Simulation summary

* Mo at the Σ5 (310)[001] symmetric tilt grain boundary in fcc Rh, substituting for Rh, 4.38 solute atoms per nm²: r2SCAN + Landauer transport (remark: this method missed its lab check on pure metals' clean boundaries; may not be converged) ΔRA relative to the clean boundary 0.13 fΩ m², AR 0.654 fΩ m², 1 − T̄ (T̄ = mean electron transmission probability) 60.7 %, Landauer conductance per unit area 0.9284 ×10¹⁵ S/m²
* Σ3 (111)[1-10] symmetric tilt grain boundary of CsCl-structured NiAl with substitutional Al on Ni sites, 3.52 solute atoms per nm²: LAK + Landauer transport (remark: the same calculation in r2SCAN missed its lab check on pure metals' clean boundaries; may not be converged) ΔRA relative to the clean boundary 0.218 fΩ m², AR 0.936 fΩ m², 1 − T̄ (T̄ = mean electron transmission probability) 50.3 %, Landauer conductance per unit area 0.5371 ×10¹⁵ S/m²
* Mn solute at the Σ13(510)[001] symmetric tilt grain boundary of fcc Cu, substituting for Cu, 1.02 solute atoms per nm²: PBEsol + Landauer transport (remark: the same calculation in r2SCAN missed its lab check on pure metals' clean boundaries; the functionals differ widely on the added resistance; what a magnetic solute adds depends strongly on the functional; may not be converged) ΔRA relative to the clean boundary 0.030 fΩ m², AR 0.142 fΩ m², 1 − T̄ (T̄ = mean electron transmission probability) 13.8 %, Landauer conductance per unit area 0.9761 ×10¹⁵ S/m²
* C guest atom in an interstitial hole of the asymmetric 64° (8 -9 1 12)/(3 2 -5 -18) grain boundary of A3 (hcp) Ru, site ranked 3 of 106 from the most stable by a learned potential, 0.8 solute atoms per nm²: LAK + Landauer transport (remark: the same calculation in r2SCAN missed its lab check on pure metals' clean boundaries) ΔRA relative to the clean boundary -0.010 fΩ m², AR 0.689 fΩ m², mean probability of electron backscattering into the (8 -9 1 12) grain for incidence from that grain 53.4 %, mean probability of electron backscattering into the (3 2 -5 -18) grain for incidence from that grain 55.4 %, Landauer conductance per unit area 0.7898 ×10¹⁵ S/m²